Crystal, System, Theory, Remark, Result
short-circuited TiN(111)/AlN(0001)/TiN(111) capacitor with a wurtzite film and Ti-terminated electrodes, "t_FE = 16 cation layers, B1-TiN strained to the FE lattice, abrupt monodomain model, layer 1 at the interface P points away from", r²SCAN+rVV10, not checked against measurements, DOS(E_F) of cation plane 7 2.2e-08 per eV per cation; DOS(E_F) of cation plane 8 4.8e-09 per eV per cation; DOS(E_F) of cation plane 9 1.5e-08 per eV per cation; DOS(E_F) of cation plane 10 9.4e-08 per eV per cation; DOS(E_F) of cation plane 11 5.6e-07 per eV per cation; DOS(E_F) of cation plane 12 3.3e-06 per eV per cation
short-circuited Ag(001)/BaTiO3(001)/Ag(001) capacitor with a tetragonal P4mm film, "16 cation planes thick, ending in TiO2 below and BaO above, fcc Ag strained to fit the film, abrupt single-domain model, polarized toward the top interface, planes counted from the interface that the polarization points away from", r²SCAN+rVV10, not checked against measurements, DOS(E_F) of cation plane 7 0.047 per eV per cation; DOS(E_F) of cation plane 8 0.00062 per eV per cation; DOS(E_F) of cation plane 9 0.049 per eV per cation; DOS(E_F) of cation plane 10 0.00069 per eV per cation; DOS(E_F) of cation plane 11 0.059 per eV per cation; DOS(E_F) of cation plane 12 0.00081 per eV per cation
short-circuited Mo(110)/Pca2_1-Hf0.5Zr0.5O2(001)/Mo(110) heterostructure, "8 cation planes thick, ordered alloy, bcc Mo strained to fit the film, abrupt single-domain model, polarization counted from cubic fluorite, with 1/2 O removed and 1/2 N added for each outermost cation at its top interface, polarized away from the top interface, planes counted from the interface that the polarization points away from", r²SCAN+rVV10, not checked against measurements, DOS(E_F) of cation plane 7 0.0084 per eV per cation; DOS(E_F) of cation plane 8 0.17 per eV per cation
short-circuited Zr(0001)/wurtzite AlN(0001)/Zr(0001) capacitor, "8 cation planes thick, hcp Zr strained to fit the film, single domain, planes counted from the interface that the polarization points away from", r²SCAN+rVV10, not checked against measurements; an electrode reconstructed; an interface reacted, DOS(E_F) of cation plane 7 0.0037 per eV per cation; DOS(E_F) of cation plane 8 0.024 per eV per cation
a shorted capacitor of wurtzite Al0.67Sc0.33N (0001) between Ta(110) electrodes, "8 cation planes thick, ordered alloy with zigzag chains of the rarer cation, bcc Ta strained to fit the film, single domain, planes counted from the interface that the polarization points away from", r²SCAN+rVV10, not checked against measurements; the electrode is strained by up to 5.2%; an interface reacted, DOS(E_F) of cation plane 7 0.011 per eV per cation; DOS(E_F) of cation plane 8 0.055 per eV per cation
short-circuited RuO2(101)/AlN(0001)/RuO2(101) capacitor with a wurtzite film and O-terminated electrodes, "8 cation planes thick, rutile RuO2 strained to fit the film, single domain, planes counted from the interface that the polarization points away from", r²SCAN+rVV10, not checked against measurements; an electrode reconstructed; an interface reacted, DOS(E_F) of cation plane 7 0.0017 per eV per cation; DOS(E_F) of cation plane 8 0.014 per eV per cation
short-circuited Re(0001)/wurtzite AlN(0001)/Re(0001) capacitor, "8 cation planes thick, hcp Re strained to fit the film, abrupt single-domain model, planes counted from the interface that the polarization points away from", r²SCAN+rVV10, not checked against measurements, DOS(E_F) of cation plane 7 0.0045 per eV per cation; DOS(E_F) of cation plane 8 0.016 per eV per cation
P4mm PbZr0.5Ti0.5O3(001) ferroelectric capacitor with SrO-terminated SrMoO3(001) top and bottom electrodes in short circuit, "17 cation planes thick, ending in (Zr,Ti)O2, ordered alloy, cubic perovskite SrMoO3 strained to fit the film, abrupt single-domain model, planes counted from the interface that the polarization points away from", r²SCAN+rVV10, not checked against measurements, DOS(E_F) of cation plane 7 5.9e-07 per eV per cation; DOS(E_F) of cation plane 8 1.9e-06 per eV per cation; DOS(E_F) of cation plane 9 2e-05 per eV per cation; DOS(E_F) of cation plane 10 8.1e-05 per eV per cation; DOS(E_F) of cation plane 11 0.00080 per eV per cation; DOS(E_F) of cation plane 12 0.0034 per eV per cation
short-circuited NiSi2(111)/Al0.67Sc0.33N(0001)/NiSi2(111) capacitor with a wurtzite film and Si-terminated electrodes, "8 cation planes thick, ordered alloy with zigzag chains of the rarer cation, fluorite-type NiSi2 strained to fit the film, abrupt single-domain model, polarized from bottom to top, with one N vacancy in the outermost layer at the bottom interface, one per 83 Å², neutral cell, planes counted from the interface that the polarization points away from", r²SCAN+rVV10, not checked against measurements, DOS(E_F) of cation plane 7 0.0036 per eV per cation; DOS(E_F) of cation plane 8 0.023 per eV per cation
short-circuited Ag(001)/PbTiO3(001)/Ag(001) capacitor with a tetragonal P4mm film, "17 cation planes thick, ending in PbO, fcc Ag strained to fit the film, abrupt single-domain model, planes counted from the interface that the polarization points away from", r²SCAN+rVV10, not checked against measurements; the electrode is strained by up to 5.0%, DOS(E_F) of cation plane 7 1.1e-05 per eV per cation; DOS(E_F) of cation plane 8 5.6e-06 per eV per cation; DOS(E_F) of cation plane 9 1.5e-05 per eV per cation; DOS(E_F) of cation plane 10 7.9e-06 per eV per cation; DOS(E_F) of cation plane 11 0.00012 per eV per cation; DOS(E_F) of cation plane 12 0.00023 per eV per cation
Al(111)/w-Zn0.67Mg0.33O(0001)/Al(111) capacitor in short circuit, "8 cation planes thick, ordered alloy with zigzag chains of the rarer cation, fcc Al strained to fit the film, single domain, planes counted from the interface that the polarization points away from", r²SCAN+rVV10, not checked against measurements; an electrode reconstructed; an interface reacted, DOS(E_F) of cation plane 7 0.036 per eV per cation; DOS(E_F) of cation plane 8 0.066 per eV per cation
short-circuited Ti(0001)/wurtzite Al0.67Sc0.33N(0001)/Ti(0001) capacitor, "8 cation planes thick, ordered alloy with zigzag chains of the rarer cation, hcp Ti strained to fit the film, single domain, planes counted from the interface that the polarization points away from", r²SCAN+rVV10, not checked against measurements; an electrode reconstructed; an interface reacted, DOS(E_F) of cation plane 7 0.033 per eV per cation; DOS(E_F) of cation plane 8 0.12 per eV per cation
P4mm BaTiO3(001) ferroelectric capacitor with SrO-terminated SrRuO3(001) top and bottom electrodes in short circuit, "25 cation planes thick, ending in TiO2, cubic perovskite SrRuO3 strained to fit the film, abrupt single-domain model, planes counted from the interface that the polarization points away from", r²SCAN+rVV10, not checked against measurements, DOS(E_F) of cation plane 7 2.3e-06 per eV per cation; DOS(E_F) of cation plane 8 4.5e-08 per eV per cation; DOS(E_F) of cation plane 9 1.2e-07 per eV per cation; DOS(E_F) of cation plane 10 2.8e-09 per eV per cation; DOS(E_F) of cation plane 11 1.9e-08 per eV per cation; DOS(E_F) of cation plane 12 8e-10 per eV per cation
Ta(110)/w-GaN(0001)/Ta(110) capacitor in short circuit, "8 cation planes thick, bcc Ta strained to fit the film, single domain, planes counted from the interface that the polarization points away from", r²SCAN+rVV10, not checked against measurements; an interface reacted, DOS(E_F) of cation plane 7 0.034 per eV per cation; DOS(E_F) of cation plane 8 0.13 per eV per cation
a shorted capacitor of wurtzite AlN (0001) between Co-ended CoSi2(001) electrodes, "8 cation planes thick, fluorite-type CoSi2 strained to fit the film, abrupt single-domain model, planes counted from the interface that the polarization points away from", r²SCAN+rVV10, not checked against measurements; an electrode reconstructed, DOS(E_F) of cation plane 7 0.0029 per eV per cation; DOS(E_F) of cation plane 8 0.014 per eV per cation
Al(111)/w-Al0.67Sc0.33N(0001)/Al(111) capacitor in short circuit, "8 cation planes thick, ordered alloy with zigzag chains of the rarer cation, fcc Al strained to fit the film, abrupt single-domain model, with 1 N removed and 1 O added for each outermost cation at its top interface, polarized away from the top interface, planes counted from the interface that the polarization points away from", r²SCAN+rVV10, not checked against measurements, DOS(E_F) of cation plane 7 0.0066 per eV per cation; DOS(E_F) of cation plane 8 0.048 per eV per cation
Pt(111)/w-Al0.67Sc0.33N(0001)/Pt(111) capacitor in short circuit, "8 cation planes thick, ordered alloy with zigzag chains of the rarer cation, fcc Pt strained to fit the film, abrupt single-domain model, with 2/3 N added for each outermost cation at its top interface, polarized away from the top interface, planes counted from the interface that the polarization points away from", r²SCAN+rVV10, not checked against measurements; an electrode reconstructed, DOS(E_F) of cation plane 7 0.011 per eV per cation; DOS(E_F) of cation plane 8 0.018 per eV per cation
tetragonal P4mm PbTiO3(001) slab between two Ir-terminated IrAl(001) contacts held at the same potential, "16 cation planes thick, ending in TiO2 below and PbO above, CsCl-type IrAl strained to fit the film, abrupt single-domain model, polarized toward the top interface, planes counted from the interface that the polarization points away from", r²SCAN+rVV10, not checked against measurements; the electrode is strained by up to 8.3%, DOS(E_F) of cation plane 7 7.9e-06 per eV per cation; DOS(E_F) of cation plane 8 2.9e-07 per eV per cation; DOS(E_F) of cation plane 9 2.7e-06 per eV per cation; DOS(E_F) of cation plane 10 6.7e-07 per eV per cation; DOS(E_F) of cation plane 11 4.4e-05 per eV per cation; DOS(E_F) of cation plane 12 2.6e-05 per eV per cation
short-circuited TiN(111)/Al0.67Sc0.33N(0001)/TiN(111) capacitor with a wurtzite film and Ti-terminated electrodes, "8 cation monolayers, alloy ordered with zigzag chains of the minor cation, misfit taken up by straining the rocksalt TiN, atomically abrupt interfaces, no domain walls, numbering starts at the interface with negative polarization charge", r²SCAN+rVV10, not checked against measurements; the electrode is strained by up to 5.6%, DOS(E_F) of cation plane 7 0.0066 per eV per cation; DOS(E_F) of cation plane 8 0.021 per eV per cation
a shorted capacitor of polar (Pca21) Hf0.5Zr0.5O2 (001) between Ti-ended TiN(111) electrodes, "8 cation planes thick, ordered alloy, rock-salt TiN strained to fit the film, abrupt single-domain model, polarization counted from cubic fluorite, polarized from bottom to top, with one O vacancy between cation planes 6 and 7 from the bottom, on a site that is fourfold in the bulk, one per 79 Å², neutral cell, planes counted from the interface that the polarization points away from", r²SCAN+rVV10, not checked against measurements; the film became distorted at an interface, DOS(E_F) of cation plane 7 0.11 per eV per cation; DOS(E_F) of cation plane 8 0.33 per eV per cation
short-circuited Pt(001)/PbTiO3(001)/Pt(001) capacitor with a tetragonal P4mm film, "17 cation planes thick, ending in PbO, fcc Pt strained to fit the film, abrupt single-domain model, with Sr in place of all the outermost cations at its top interface, polarized away from the top interface, planes counted from the interface that the polarization points away from", r²SCAN+rVV10, not checked against measurements, DOS(E_F) of cation plane 7 8.5e-07 per eV per cation; DOS(E_F) of cation plane 8 1e-06 per eV per cation; DOS(E_F) of cation plane 9 1.5e-07 per eV per cation; DOS(E_F) of cation plane 10 2.8e-06 per eV per cation; DOS(E_F) of cation plane 11 2.4e-06 per eV per cation; DOS(E_F) of cation plane 12 5.8e-05 per eV per cation
shorted metal-ferroelectric-metal structure of Pca2_1 ZrO2(001) with C-terminated TaC(111) as top and bottom electrodes, "film of 8 cation layers, rocksalt TaC strained to the film lattice, monodomain with sharp interfaces, P relative to cubic fluorite, layers numbered from one interface to the other in the direction of P", r²SCAN+rVV10, not checked against measurements; an electrode reconstructed, DOS(E_F) of cation plane 7 0.0023 per eV per cation; DOS(E_F) of cation plane 8 0.038 per eV per cation
short-circuited Ag(001)/KNbO3(001)/Ag(001) capacitor with a tetragonal P4mm film, "17 cation planes thick, ending in KO, fcc Ag strained to fit the film, abrupt single-domain model, planes counted from the interface that the polarization points away from", r²SCAN+rVV10, not checked against measurements, DOS(E_F) of cation plane 7 0.00016 per eV per cation; DOS(E_F) of cation plane 8 5.3e-05 per eV per cation; DOS(E_F) of cation plane 9 2.5e-05 per eV per cation; DOS(E_F) of cation plane 10 1.8e-05 per eV per cation; DOS(E_F) of cation plane 11 3.3e-06 per eV per cation; DOS(E_F) of cation plane 12 9.2e-05 per eV per cation
short-circuited TaN(111)/Al0.67Sc0.33N(0001)/TaN(111) capacitor with a wurtzite film and N-terminated electrodes, "8 cation monolayers, alloy ordered with zigzag chains of the minor cation, misfit taken up by straining the rocksalt TaN, atomically abrupt interfaces, no domain walls, numbering starts at the interface with negative polarization charge", r²SCAN+rVV10, not checked against measurements; the electrode is strained by up to 5.4%; an electrode reconstructed, DOS(E_F) of cation plane 7 0.0012 per eV per cation; DOS(E_F) of cation plane 8 0.012 per eV per cation